Simulation summary

formula  symmetry  system  functional  ⟨d_NN⟩ [Å]  film thickness t from the outermost nuclear positions [Å]  closest atom–atom distance [Å]
rhombohedral Pd (0001) surface  R-3m, No. 166  4.5-Å-thick slab  DFT-r2SCAN  2.749  2.278  2.749